DFT results

Crystal, Space group, Functional, Result
strontium niobium oxide Sr₄Nb₅O₁₅, "C2/m, No. 12", r²SCAN, "electrons per atom (filled shells, Nb 4d) 2.8; band centre from the Fermi level (filled shells, Nb 4d) -5.97 eV; electrons per atom (filled shells, O 2p) 5.0; band centre from the Fermi level (filled shells, O 2p) -5.61 eV"
lithium barium neptunium oxide LiBaNpO₅, "C2/c, No. 15", r²SCAN, energy above hull 49 meV/atom; cohesive energy 5.59 eV/atom; density 5.95 g/cm³; formation energy with spin-orbit coupling -2.871 eV/atom
Ba₂CuHgO₄ (Hg1201), "P4/mmm, No. 123", r2SCAN+U, volume 18 Å³/atom
barium terbium oxide BaTb₂O₄, "Pnma, No. 62", r²SCAN, electron mass (along b) 0.40 m_e; electron mass (along c) 0.86 m_e; electron mass (along a) 1.1 m_e
alpha-niobium subcarbide, "Pnma, No. 62", r²SCAN, reflectance (450 nm) 50 %; reflectance (550 nm) 52 %; reflectance (633 nm) 54 %; reflectance (650 nm) 54 %
sodium silver zinc fluoride NaAgZnF₄, "Imma, No. 74", HSE, theoretical least direct gap 3.84 eV; theoretical band gap with spin-orbit coupling 3.70 eV
chromium tantalum sulfide Cr₂TaS₆, "C2/m, No. 12", HSE, theoretical band gap 0.0 eV
α-tantalum hemicarbide, "P3̄m1, No. 164", r²SCAN, mean Bader basin volume (Ta) 15.2 Å³; mean Bader basin volume (C) 11.1 Å³
strontium manganese palladium antimonide Sr₂MnPd₃Sb₄, "P4̄m2, No. 115", r²SCAN, magnetic moment 0.0 μB/atom
gold indium antimonide Au₅In₂Sb₂, "P3̄m1, No. 164", r²SCAN, volume 23 Å³/atom
MoTiTe₃F, "P3m1, No. 156", r2SCAN+rVV10, bulk modulus 42 GPa
TiMnIrZn, F-43m, r²SCAN, magnetisation 0.76 T; spin polarisation at Fermi level -15 %
lanthanum niobium oxide La₂NbO₅, "I4/m, No. 87", r²SCAN, volume 16 Å³/atom
BaPt2Bi2, I4/mmm, r2SCAN+rVV10, mean Bader basin volume (Ba) 26.5 Å³; mean Bader basin volume (Pt) 26.6 Å³; mean Bader basin volume (Bi) 25.4 Å³
strontium nickel nitride SrNiN₃, "C2/m, No. 12", r²SCAN, quadrupole coupling size (Ni) 28.4 MHz; highest NQR line (Ni) 14.5 MHz
rubidium gold thorium sulfide RbAuThS₃, "Cmcm, No. 63", r2SCAN+rVV10, theoretical band gap 2.5 eV